Computed values

reaction of Si(OH)₃(N(CH₃)(SiH₃)) with HF in water to form SiH₃(NHCH₃) and SiF(OH)₃, 1 M undissociated species in pure water, implicit solvent only; DLPNO-CCSD(T)/CBS//B3LYP-D4 plus ωB97M-V/SMD solvation (remark: checked against only a few measurements; the continuum hydrates HF too weakly); ΔG at 25 °C -78.4 kJ/mol
reaction Ni(CO)* → Ni* + CO* on Ni-terminated δ-Ni2Si(100) (axes b < a < c) precovered with 5.7 CO per nm², 1.05 nm² of surface per periodic cell; harmonic transition-state theory on rev-vdW-DF2 (remark: this method missed its lab check on clean surfaces' barriers; the surface itself rearranges; no saddle, and the path may rise further; may be too fast, as any rise to the separated fragments isn't counted); log10 of the rate constant of the forward reaction in s⁻¹ at 200 °C 2.9; log10 of the rate constant of the forward reaction in s⁻¹ at 300 °C 4.4; log10 of the rate constant of the forward reaction in s⁻¹ at 400 °C 5.6
wz-GaN:Be,Ge with 4.17% Be and 4.17% Ge as percentages of all cation sites, 0 GPa, Ga₄₄Be₂Ge₂N₄₈ quasirandom supercell, single configuration; r²SCAN+rVV10; mean atomic charge of Ga from Bader analysis 1.67 e; mean atomic charge of Be from Bader analysis 1.73 e; mean atomic charge of Ge from Bader analysis 2.07 e; mean atomic charge of N from Bader analysis -1.69 e
NbP (space group I4₁md, tetragonal), freestanding 0.67-nm-thick (100)-oriented thin film, 4 atomic layers thick, top surface covered by an ordered nitrogen overlayer at 2.6 atoms nm⁻², T = 300 K, current ∥ [001]; PBEsol + non-self-consistent spin-orbit coupling on rescaled r²SCAN geometries (remark: not checked against measurements; functionals differ widely on its moments); G_ball/W 2.36 G₀/nm; area-normalized ballistic conductance 0.275 ×10¹⁵ S/m²; ballistic conductance per area normalized to the bulk value 11.0; electrical conductivity normalized to the bulk value for the same constant relaxation time 6.78; ballistic conductance relative to the clean film along the same crystal direction 1.03
reaction chd* → cyclo[CH2CHCHCHCHCH]* + H* on Mo/Si-terminated tetragonal MoSi2(110), chd: 1,3-cyclohexadiene; r²SCAN+rVV10//rev-vdW-DF2 (remark: the same calculation in rev-vdW-DF2 missed its lab check; the barrier may be too low, as DFT didn't follow the whole path); ETS − EIS, with the adsorbed reactant as initial state 1.17 eV; saddle-point energy with respect to the gaseous reactant -0.92 eV
Rh (space group Fm3̄m, cubic), random substitution of rhodium by copper, c = 5.8/100 per lattice site, no phonons, direction-averaged; LDA + Kubo-Greenwood on PBEsol geometries; residual (zero-temperature) resistivity 14.4 μΩ·cm; ratio of residual resistivity ρ0 to defect content 2.5 μΩ cm per % of sites
tetragonal rutile SnO₂, oxygen-site nitrogen complexed with oxygen-site nitrogen, charge +1, spin 1/2, about C1 symmetry, nucleus: O with 3 Sn at 2.06 Å, 3.73 Å from the atom with the most spin; HSE06 hybrid DFT (remark: this charge is never the stable one); spin-up minus spin-down p occupation in the atom's PAW sphere 0.014 electrons
amorphous indium gallium zinc oxide with an atomic ratio of In:Ga:Zn = 2:1:2, O atom (bonded to 1 In and 2 Zn; 3.03 Å from the defect) at an O vacancy holding two H (charge 0; as two H on metals; the missing O was bonded to 2 In and 1 Zn; nearest metals Zn at 2.0 Å, In at 2.1 Å, Zn at 2.9 Å, In at 3.1 Å and Zn at 3.4 Å); LAK on r²SCAN geometries (remark: such values missed their lab check; a learned potential made the glass; includes a lasting rearrangement of the glass); ¹⁷O quadrupole coupling C_Q (eQV_zz/h) 4.96 MHz
reaction Al(CH3)* → Al* + CH3* on Al/Ni-terminated NiAl(110) precovered with 5.3 Al(CH3) per nm², 0.94 nm² of surface per periodic cell; rev-vdW-DF2 (remark: this method missed its lab check on clean surfaces' barriers); ETS − EIS, with the adsorbed reactant as initial state 1.76 eV; transition-state energy relative to the separately adsorbed products 0.43 eV; transition-state destabilization relative to the clean surface, both energies referenced to the gas (positive = less stable) 0.23 eV
Mo (space group Im3̄m, cubic), complex of an interstitial H atom and a substitutional P_Mo defect, 108-site cell, 2.08 Å separation, no common host neighbours, H with 3 Mo neighbours; r2SCAN meta-GGA (remark: not checked against measurements); Eb (positive if bound) -0.122 eV
chlorinated monoclinic HfO2(-111), with 9.2 Cl per nm², reaction Hf(CH3COO)2* + Cl* + CH3COOH(g) → Hf(CH3COO)3* + HCl(g) at a top Hf atom (originally bonded to 4 O and 3 Cl), 1.31 nm² cell; RPBE//r²SCAN+rVV10 (remark: not checked against measurements; includes the strain of a crowded layer; may include a rearrangement of the surface); ligand-uptake reaction energy -0.28 eV
atomic I adsorbed on Si-terminated C54-TiSi2(111) precovered with 5.9 I per nm², 1.36 nm² of surface per periodic cell; rev-vdW-DF2 (remark: this method missed its lab check on clean surfaces; the surface itself rearranges; the layer has a lower arrangement that the search missed); surface binding energy of the adsorbate, Eb (negative if bound) -2.18 eV; change in adsorption energy relative to the clean surface (positive = weaker binding) 0.28 eV